Formula & Space group & Theory & Mixing energy relative to Ba$_2$Mg$_2$As$_2$O and Ba$_2$Mg$_2$P$_2$O in the I4/mmm structure [meV/atom] \\
\hline
Ba$_4$Mg$_4$As$_3$PO$_2$ & Amm2 & HSE06 & 1.563 \\